Computed values

sphalerite ZnTe, Al_i center, using elemental reference phases for the atomic chemical potentials / rev-vdW-DF2 with HSE06 band edges (remark: a lower state may be missing; the guest may have taken a host atom's site; not checked against measurements) / formation energy with Fermi level in mid gap: 2.13 eV / most stable charge with Fermi level in mid gap: 1 e
tausonite (SrTiO3), Sb_Ti center, using elemental reference phases for the atomic chemical potentials / rev-vdW-DF2 with HSE06 band edges (remark: not checked against measurements) / formation energy with Fermi level in mid gap: 5.09 eV / most stable charge with Fermi level in mid gap: 1 e
HfSiO4 (space group I4_1/amd), W_i center, using elemental reference phases for the atomic chemical potentials / rev-vdW-DF2 with HSE06 band edges (remark: a lower state may be missing; not checked against measurements) / formation energy with Fermi level in mid gap: 7.64 eV / most stable charge with Fermi level in mid gap: 2 e
ordered GeSe0.75S0.25 (space group P-1), As_Se center, ordered alloy, 2i site 3-fold coordinated by Ge, average bond length 2.57 Å, elemental reservoirs / rev-vdW-DF2 with HSE06 band edges (remark: not checked against measurements) / formation energy with Fermi level in mid gap: 0.85 eV / most stable charge with Fermi level in mid gap: -1 e